Calculated properties

| compound | symmetry | theory | remark | result | observed |
|---|---|---|---|---|---|
| rhombohedral RbAgBi2Se4 | No. 160 | r²SCAN+rVV10 | - | ΔEf -0.59 eV/atom | - |
| monoclinic BaBiO2Br | No. 12 | hybrid DFT (HSE06) | - | calculated band-gap energy 4.62 eV | - |
| SrHg3 | P63/mmc | r²SCAN+rVV10 | - | volume per atom 26.4 Å3/atom | - |
| orthorhombic Hf2Ti3Ni2Os3 | No. 51 | DFT (r2SCAN) | - | magnetization M 0.00 μ_B/atom | - |
| triclinic Si2(NH3)NH3Cl10 | No. 1 | r²SCAN+D4 | - | mass density 1.76 g/cm3; signed distance to the hull of all other phases (positive above) 139 meV per atom | - |
| tetragonal RbK3Mn2F12 | No. 115 | r²SCAN+U | the magnetic order is undecided | magnetization M 0.00 μ_B/atom | - |
| Nb3AuH2 | Ama2 | DFT (r2SCAN) | - | calculated band-gap energy 0.00 eV | - |
| tetragonal Mn4ThN4 | No. 87 | r²SCAN+rVV10 | - | mass density 7.99 g/cm3; signed distance to the hull of all other phases (positive above) 77 meV per atom; cohesive energy Ec 5.32 eV/atom; N(EF) 0.28 per eV per atom | - |
| RbCr5Te8 | C2/m | DFT (r2SCAN) | - | mass density 5.82 g/cm3; cohesive energy Ec 3.18 eV/atom; N(EF) 0.201 per eV per atom | - |
| cubic Lu3In | No. 221 | DFT (r2SCAN) | - | mass density 10.14 g/cm3; signed distance to the hull of all other phases (positive above) 28 meV per atom; cohesive energy Ec 4.13 eV/atom; N(EF) 0.94 per eV per atom | - |
| rhombohedral KBBF (KBe2(BO3)F2) | No. 155 | DFT (r2SCAN) | - | magnetization M 0.00 μ_B/atom | - |
| monoclinic NH4N5S4O | No. 12 | r²SCAN+D4 | - | ΔEf 0.06 eV/atom | - |
| triclinic BaSbO2(OH)3 | No. 1 | r²SCAN+rVV10 | - | volume per atom 10.6 Å3/atom | - |
| beta-TiCl3 | P63/mcm | r²SCAN+U+rVV10 | - | energy by which the lowest altermagnetic ordering is favored over its best non-AM competitor -0.1 meV per magnetic atom; average altermagnetic (AM) splitting of opposite-spin bands 0.005 eV; largest altermagnetic splitting between spin-up and spin-down bands 0.02 eV | - |
| cubic LiTl2MoF6 | No. 225 | r²SCAN+U | - | mass density 7.11 g/cm3; signed distance to the hull of all other phases (positive above) -14 meV per atom | - |
| tetragonal OsPtAl2 | No. 123 | the RPA on formation and cohesion (on PBEsol's orbitals) | - | RPA-calculated E_form -0.80 eV/atom | - |
| tetragonal NiAlSi | No. 139 | DFT (r2SCAN) | - | volume per atom 13.8 Å3/atom | - |
| monoclinic Ba2InBS5 | No. 8 | DFT (r2SCAN) | - | mass density 3.89 g/cm3; signed distance to the hull of all other phases (positive above) 78 meV per atom; cohesive energy Ec 4.51 eV/atom | - |
| monoclinic RbKCoO3 | No. 11 | r²SCAN+U | - | calculated minimum direct band gap 1.85 eV | - |
| monoclinic K3AlTe3 | No. 14 | r²SCAN+rVV10 | - | volume per atom 36.9 Å3/atom | - |
| HfTiB4 | Immm | DFT (r2SCAN) | - | mass density 8.06 g/cm3; signed distance to the hull of all other phases (positive above) 28 meV per atom; cohesive energy Ec 7.03 eV/atom; N(EF) 0.10 per eV per atom | - |
| Heusler Au2ZrIn | Fm-3m | DFT (r2SCAN) | - | shear modulus of elasticity 26 GPa; Young's modulus of elasticity 74 GPa | - |
| double perovskite bismuth iron chromium oxide | - | r²SCAN with spin-orbit coupling in second variation | - | r2SCAN orbital moment on the atom with the largest magnetic moment 0.016 Bohr magnetons | - |
| rhombohedral LiNiScAsO6 | No. 146 | r²SCAN+U | - | ΔEf -2.10 eV/atom | - |
| Hf3Sn2S8 | R-3m | DFT-PBE | - | calculated band-gap energy 0.57 eV | - |
| BaPd | Cmcm | r²SCAN+rVV10 | - | mass density 6.80 g/cm3; signed distance to the hull of all other phases (positive above) -5 meV per atom; cohesive energy Ec 3.90 eV/atom; N(EF) 0.15 per eV per atom | - |
| orthorhombic Li11Co6O18 | No. 43 | r²SCAN+U | - | volume per atom 8.1 Å3/atom | - |
| cubic CsMn2F6 | No. 227 | DFT (r2SCAN) | - | ΔEf -2.99 eV/atom | - |
| rhombohedral copper iron sulfide (CuFeS2) | No. 160 | DFT (r2SCAN) | - | calculated band-gap energy 0.07 eV | CuFeS2 (chalcopyrite, I-42d): band gap = 0.53 eV |
| tetragonal LaNiBe3 | No. 107 | DFT-PBE | - | ΔEf 0.00 eV/atom | - |
| monoclinic Na4CuAuAs2 | No. 12 | DFT (r2SCAN) | - | volume per atom 21.4 Å3/atom | - |
| orthorhombic perovskite potassium niobate | - | DFT-PBE | - | magnetization M 0.00 μ_B/atom | - |